Calculated properties

- RhPt2(01-11) surface (space group P-3m1): r2SCAN+D3 E_vac − EF 5.46 eV
- Lu3NiC4 (space group Immm), spin-orbit: if heavy: the Boltzmann equation for a metal (r2SCAN, scaled by Ziman's formula, with PBEsol's spin-orbit correction) r2SCAN Ziman electron-phonon resistivity at 77 K, SOC-corrected where applicable 3.32 uOhm cm